- WTaHf<sub>2</sub>S<sub>4</sub>Se<sub>4</sub> (space group C2/m): rVV10 N(E) within ~0.4 eV of E<sub>F</sub> 0.486 states/eV per atom, G<sub>H</sub> 27.40 GPa, Young's modulus (Voigt–Reuss–Hill average) 67.45 GPa, VRH Poisson's ratio 0.231
- magnesium cadmium zinc sulfide Mg<sub>2</sub>CdZnS<sub>4</sub> (space group I-42m): r2SCAN calculated lowest direct band-gap energy E<sub>dir</sub> 2.909 eV
- zirconium vanadium boride ZrV<sub>3</sub>B<sub>4</sub> (space group Pmm2): r2SCAN calculated bandgap 0.0 eV
- Sr<sub>2</sub>TeCl<sub>2</sub> (space group P-3m1): LDA (remark: without LO-TO splitting) ω<sub>max</sub>(Γ) 201 cm^-1
- Sr2OsRuFe2Si4 (space group C222): HSE06 (remark: not the ground state) calculated bandgap 0.0 eV
- manganese germanide Mn<sub>3</sub>Ge (space group Fm-3m): PBEsol (remark: doubtful) N(E) within ~0.2 eV of E<sub>F</sub> 0.740 states/eV per atom, average band velocity magnitude at E<sub>F</sub> 1.918 10⁵ m/s, near-E<sub>F</sub> spin polarization 85.98 %, largest local spin magnetic moment μ<sub>spin</sub> 2.557 Bohr magnetons; vs observed: Mn3Ge (hexagonal, P63/mmc): ordered moment 2 μB (for Mn, neutron diffraction)
- barium cadmium oxide Ba<sub>2</sub>CdO<sub>3</sub> (space group Immm): AM05 (remark: doubtful: it includes the strain energy of another functional's geometry) E<sub>f</sub> -1.9 eV per atom
- Nb2CuGe (space group P4/mmm): HSEsol compression modulus 188 GPa
- BaSr3Mg2P4 (space group Cm): r2SCAN total (electronic + ionic) dielectric constant 14
- ScTiP (space group P4/nmm): MACE-MPA-0 (machine-learned potential) V/N 16 Å3/atom
- Al<sub>3</sub>GaP<sub>2</sub>As<sub>2</sub> (space group R3m), at the lattice parameters of GaAl<sub>3</sub>P<sub>2</sub>Sb<sub>2</sub>: N12 lowest zone-center optical phonon frequency (negative if imaginary) 66.59 cm^-1
- Zn<sub>3</sub>HgS<sub>2</sub>Se<sub>2</sub> (space group P3m1): HSE06 calculated lowest direct band-gap energy E<sub>dir</sub> 1.812 eV
- Ti2MoAu (space group Fm-3m): MS2 N(E) within ~0.2 eV of E<sub>F</sub> 0.925 states/eV per atom, average band velocity magnitude at E<sub>F</sub> 3.090 10⁵ m/s
- Ti-Cu-Al compound Ti<sub>3</sub>CuAl<sub>2</sub> (space group P3m1): EAM (force field) (remark: without LO-TO splitting) ω<sub>max</sub>(Γ) 279 cm^-1
- strontium niobium oxide SrNbO<sub>3</sub> (space group R-3c): LDA calculated bandgap 0.0 eV
- aluminum nitride AlN (space group Fm-3m): HSE06+BSE refractive index at λ = 589 nm from the Bethe–Salpeter equation 2.367; vs observed: AlN (wurtzite, P63mc): refractive index 2.15 (300 K, infrared)
- Ca-In-Zn compound CaIn<sub>3</sub>Zn (space group I4mm): PBEsol compression modulus 49 GPa
- Al<sub>2</sub>Ga<sub>2</sub>As<sub>3</sub>Sb (space group Amm2): PBEsol Θ<sub>D</sub> (elastic) 320.9 K
- FeAlGe (space group P4/nmm): LDA (remark: without LO-TO splitting) ω<sub>max</sub>(Γ) 366 cm^-1
- Ba4Y3LuO10 (space group Cm), -3% biaxial strain in the (010) plane: PBEsol lowest zone-center optical phonon frequency (negative if imaginary) 60.71 cm^-1, mean clamped-ion dielectric constant 4.125, direction-averaged n(0) 2.031
- ordered Sr<sub>0.2</sub>Ca<sub>0.8</sub>O (space group C2/m): r2SCAN+D4 (remark: doubtful) electron effective mass 0.56 m₀
- Cu3Au-type Pt<sub>3</sub>Cr: r2SCAN lowest zone-center optical phonon frequency (negative if imaginary) 121.2 cm^-1
- La2Co5PtAl4 (space group Cmmm): PBEsol+DMFT largest long-lived d-shell local moment in the paramagnetic state 0.339 Bohr magnetons, largest instantaneous d-shell magnetic moment 1.441 Bohr magnetons, quasiparticle mass renormalization 1.554
- Zn<sub>2</sub>Mg<sub>3</sub>S<sub>3</sub>Se<sub>2</sub> (space group R3m): PBEsol+U V/N 22 Å3/atom